Simulation summary

Calculations on Rb3GeSe3 (C2/c) with r2SCAN+rVV10 yield a ρ of 4.05 g/cm³, an energy relative to the most stable decomposition products of -24 meV per atom and a crystal binding energy relative to isolated atoms of 3.27 eV atom⁻¹.
Calculations on Ti2MnFe3 (P63/mmc) with r²SCAN yield a ρ of 6.51 g/cm³, an energy relative to the most stable decomposition products of 11 meV per atom, a crystal binding energy relative to isolated atoms of 4.61 eV atom⁻¹ and a DOS at EF of 0.47 per eV per atom.
Calculations on Ag13In2 (P-1) with r²SCAN yield a ρ of 10.11 g/cm³, an energy relative to the most stable decomposition products of 8 meV per atom, a crystal binding energy relative to isolated atoms of 2.83 eV atom⁻¹ and a DOS at EF of 0.27 per eV per atom.
With r²SCAN, we obtain for Hf3Rh4 (R-3) a ρ of 13.57 g/cm³, an energy relative to the most stable decomposition products of 10 meV per atom, a crystal binding energy relative to isolated atoms of 6.81 eV atom⁻¹ and a DOS at EF of 0.58 per eV per atom.
Calculations on YZrZn17 (R3m) with r²SCAN yield a ρ of 7.50 g/cm³, an energy relative to the most stable decomposition products of 3 meV per atom, a crystal binding energy relative to isolated atoms of 2.07 eV atom⁻¹ and a DOS at EF of 0.18 per eV per atom.
Calculations on BaNbS3 (P63/mmc) with r²SCAN yield a ρ of 4.57 g/cm³, an energy relative to the most stable decomposition products of 19 meV per atom, a crystal binding energy relative to isolated atoms of 5.19 eV atom⁻¹ and a DOS at EF of 0.27 per eV per atom.
Calculations on Fe15Pt40In (P1) with r²SCAN yield a ρ of 17.56 g/cm³, an energy relative to the most stable decomposition products of 75 meV per atom, a crystal binding energy relative to isolated atoms of 5.59 eV atom⁻¹ and a DOS at EF of 0.65 per eV per atom.
Calculations on MgV3O9 (C2/c) with r²SCAN yield a ρ of 2.58 g/cm³, an energy relative to the most stable decomposition products of 131 meV per atom and a crystal binding energy relative to isolated atoms of 5.57 eV atom⁻¹.